| Compound | Space group | Case | Functional | Remark | Result |
|---|---|---|---|---|---|
| Al4Ni3Co3Ta2 | I4/mmm | - | DFT (PBEsol) | doubtful: the average over energy may be far from the value at the Fermi level itself, and can even change the other way | N(E) within ~0.4 eV of EF 0.682 states/eV per atom |
| Y4LaSe5 | R-3m | neutral H interstitial (H_{i}), 30-atom cell | r2SCAN+SOC | - | N(E) within ~0.4 eV of EF 0.462 states/eV per atom |
| Ni2Ca | P63/mmc | neutral antisite Ni on the Ca sublattice (NiCa), 36-atom cell | DFT-LDA | - | N(E) within ~0.4 eV of EF 1.128 states/eV per atom; total magnetic moment per cell 0.000 Bohr magnetons; maximum site-projected spin moment 0.000 Bohr magnetons |
| TaSi2 | P3112 | Ga substituting for Ta, 1 in 9 | r2SCAN+SOC | doubtful: the average over energy may be far from the value at the Fermi level itself, and can even change the other way | N(E) within ~0.4 eV of EF 0.275 states/eV per atom |
| IrSr2N2 | I4/mmm | neutral Sr-site vacancy (VSr), 25-atom cell | HSE06 hybrid DFT | - | N(E) within ~0.4 eV of EF 0.429 states/eV per atom |
| ZnAu3Y4 | P4/mmm | - | HISS | - | N(E) within ~0.4 eV of EF 0.460 states/eV per atom |
| AgMg3Ba2 | R-3m | neutral Mg-site vacancy (VMg), 24-atom cell | sX-LDA | - | N(E) within ~0.4 eV of EF 0.794 states/eV per atom |
| TiVW4N6 | Pm | S substituting for N (site 4 of 6), 1 in 12 | HSE06 hybrid DFT | - | N(E) within ~0.4 eV of EF 0.357 states/eV per atom |
| SrW4O12 | Im-3m | neutral W vacancy, 34-atom cell | OFR2 | - | N(E) within ~0.4 eV of EF 0.350 states/eV per atom |
| TiWHf2O8 | Pm | - | BEEF-vdW | - | N(E) within ~0.4 eV of EF 0.478 states/eV per atom; spin polarization near the Fermi level 26.20 %; maximum site-projected spin moment 0.494 Bohr magnetons |
| Ba5Sb3 | P63/mcm | neutral Sb-site vacancy (VSb), 32-atom cell | MS0 | - | N(E) within ~0.4 eV of EF 0.476 states/eV per atom |
| In2LiSr3 | P2/m | - | r2SCAN meta-GGA | - | N(E) within ~0.4 eV of EF 0.689 states/eV per atom; shear modulus (VRH average) 15.27 GPa; VRH-averaged elastic modulus E 37.80 GPa; VRH Poisson's ratio 0.238; longitudinal sound velocity vl (polycrystalline) 3.324 km s⁻¹; vt (polycrystal) 1.950 km s⁻¹ |
| Rh3S8 | R-3 | - | r2SCAN+rVV10 | - | N(E) within ~0.4 eV of EF 0.338 states/eV per atom |
| AlB2-type zirconium boride | - | Zr-site Na (NaZr), 5.56% Na | r2SCAN meta-GGA | - | N(E) within ~0.4 eV of EF 0.108 states/eV per atom |
| In3Rh2La3 | P31m | - | r2SCAN meta-GGA | - | N(E) within ~0.4 eV of EF 0.712 states/eV per atom |
| Zn6Ir3Mg2 | C2/m | neutral Ir-site vacancy (VIr) (next to 1 Ir, 3 Mg and 8 Zn), 33-atom cell | HLE17 | - | N(E) within ~0.4 eV of EF 0.343 states/eV per atom |
| Pt12FeHf3 | P4/mmm | neutral antisite Pt on the Hf sublattice (PtHf) (site 1 of 2), 32-atom cell | DFT (PBEsol) | - | N(E) within ~0.4 eV of EF 0.737 states/eV per atom; spin polarization near the Fermi level -16.35 %; maximum site-projected spin moment 3.456 Bohr magnetons |
| Nb3HfCN2 | C2 | Nb-site Mo (MoNb) (site 3 of 3), 1 in 15 | DFT (PBEsol) | - | N(E) within ~0.4 eV of EF 0.406 states/eV per atom |
| PbY3C | Pm-3m | - | HSE06 hybrid DFT | - | N(E) within ~0.4 eV of EF 0.390 states/eV per atom |
| Ag3Ca5 | Fmmm | - | DFT (PBEsol) | - | N(E) within ~0.4 eV of EF 0.683 states/eV per atom |
| MoZr3HfC5 | R3m | C-site F (FC) (site 3 of 5), 1 in 15 | r2SCAN meta-GGA | - | N(E) within ~0.4 eV of EF 0.256 states/eV per atom |
| LaYSb | P4/nmm | - | r2SCAN+D3(BJ)+SOC | - | N(E) within ~0.4 eV of EF 0.906 states/eV per atom |
| ZnAgSr2 | P4/mmm | neutral Ag interstitial (Ag_{i}), 32-atom cell | DFT (PBEsol) | - | N(E) within ~0.4 eV of EF 0.686 states/eV per atom |
| B2 MnNi | - | Ni-site Pb (PbNi), 1 in 16 | r2SCAN+rVV10 | - | N(E) within ~0.4 eV of EF 0.503 states/eV per atom; spin polarization near the Fermi level -37.29 %; maximum site-projected spin moment 3.901 Bohr magnetons |